Computed values

crystal & symmetry & system & method & remark & result \\
\hline
Bi12TiO20 & I23 & - & r²SCAN+rVV10 & - & shear modulus 36 GPa; Young modulus 91 GPa \\
GaSn2Sb & I-42d, no. 122 & - & r²SCAN+rVV10 & - & bulk modulus B 47 GPa \\
Hf2Sn & Pnma & (013) surface & r²SCAN+rVV10 & - & surface formation energy 1.8 J/m2 \\
Cu2MgIn2S5 & Cm, no. 8 & - & HSE06 & - & magnetic moment 0.0 μB/atom \\
Pr3GaSe2 & Immm, no. 71 & temperature: 300, mass of: Ga, mass: 204.0 & Boltzmann equation in r²SCAN, with Ga's mass set to 204 & without scattering by electrons; metallic, and in good metals electrons carry most of the heat; the lattice part leaves out scattering by electrons, so may be too high & directionally averaged κ_L at room temperature from the r2SCAN phonon BTE with one element's mass altered 10.48 W/(m K); largest eigenvalue of κ_lat (r2SCAN, phonon BTE, T = 300 K, one element's mass altered) 14.21 W/(m K); lattice thermal conductivity along the least conductive direction at room temperature (BTE, r2SCAN, one element's atomic mass modified) 7.71 W/(m K); ratio of κ_ph along the most conductive direction to that along the least conductive at room temperature with one element assigned a different mass (Boltzmann transport, r²SCAN meta-GGA) 1.84; direction-averaged κ_L at room temperature without isotope scattering (r2SCAN phonon BTE, modified atomic mass for one element) 10.81 W/(m K); r2SCAN phonon thermal conductivity in the a direction at room temperature from Boltzmann transport theory with one element's mass artificially altered 9.52 W/(m K) \\
stannite-type Ag2ZnGeS4 & - & - & r²SCAN+rVV10, without spin-orbit coupling, over all directions & - & CBM effective mass 0.20 m0 \\
ScSbTe3 & R3m, no. 160 & - & an independent-particle absorption spectrum (r²SCAN, shifted to HSE06's gap) & - & computed blueshift of the optical absorption onset from the electronic band gap 0.35 eV; optical birefringence at 589 nm 0.090; 589 nm refractive index 4.63 \\
ZrOSe & P213, no. 198 & - & Boltzmann equation in r²SCAN & - & relative coherence contribution to the lattice thermal conductivity at room temperature (BTE, r2SCAN) 2.00 %; κ_ph anisotropy ratio (max/min, 300 K, r2SCAN-BTE) 1.00; smallest principal value of the lattice thermal conductivity tensor at room temperature calculated with the r²SCAN functional 8.10 W/(m K); mean relative phonon linewidth at room temperature (BTE, r2SCAN) 0.60 %; orientation-averaged phonon thermal conductivity at room temperature from r²SCAN Boltzmann transport calculations 8.09 W/(m K) \\
Gd6WO12 & R-3 & - & Boltzmann equation in r²SCAN & - & relative coherence contribution to the lattice thermal conductivity at room temperature (BTE, r2SCAN) 11.02 %; mean relative phonon linewidth at room temperature (BTE, r2SCAN) 2.57 % \\
Mg2SeS & R-3m & - & r²SCAN+rVV10 & - & magnetic moment 0.0 μB/atom \\
SrIr2O6 & P-31m & - & r2SCAN & - & computed minimum direct energy gap 0.44 eV \\
SnSi3O8 & P3221, no. 154 & - & HSE06 & - & computed minimum direct energy gap 5.64 eV \\